Simulation summary

| Formula | Space group | Case | Functional | Result |
|---|---|---|---|---|
| Ti3Co2Ga3 | P-62m | - | WC | density of electronic states g(E) within roughly 0.2 eV on either side of the Fermi level 0.542 states/eV per atom |
| Ta₂Co₃NiSi₄ | P-4m2, #115 | - | PET-OMat-S (machine-learned potential) | second-order elastic constant C44 85.40 GPa; Poisson's ratio from the Hill-averaged bulk and shear moduli 0.311; longitudinal wave velocity of the polycrystalline aggregate 5.865 km/s; transverse sound velocity v_t of the polycrystalline aggregate 3.069 km/s; θ_D^el 436.9 K |
| Pt₃Ni₃Zn₂ | Pmmm, #47 | - | SevenNet-0 (machine-learned potential) | volume 13.5 Å³ per atom |
| K₂SnHfSe₄ | P-1, #2 | - | PBEsol | ΔE_f -0.98 eV per atom |
| Ti5Se6Te4 | P-3m1 | - | rVV10 | volume 24.8 Å³ per atom |
| Bi₂Sb₂Se₃ | R-3m, #166 | - | r²SCAN+D3(BJ) | volume 29.7 Å³ per atom |
| Hf₃NiP | Cmcm, #63 | - | PBEsol+DMFT | largest long-lived d-shell local moment in the paramagnetic state 0.009 μ_B; max. instantaneous d moment 1.058 μ_B; quasiparticle mass enhancement 1/Z 1.056 |
| CrAg5 | Cmmm | spins parallel | PBEsol | a-axis lattice constant 4.051 angstrom; lattice constant b 12.08 angstrom; length of lattice vector c 4.039 angstrom; crystal density 9.938 g/cm3; average nearest-neighbor distance 2.840 angstrom |
| NaLi₂AcP₂ | P-3m1, #164 | uniaxial strain ε = -0.8% along [0001] | HSE06 | calculated electronic band gap 1.48 eV |
| BaCaAsH | P6₃mc, #186 | - | HLE17 | electron band mass 1.40 m_0 |
| S₈O | Pca2₁, #29 | P = 6 GPa | rev-vdW-DF2 | electron band mass 1.07 m_0 |
| PbSrBiSbO₆ | F-43m, #216 | - | r2SCAN | ΔE_f -1.76 eV per atom |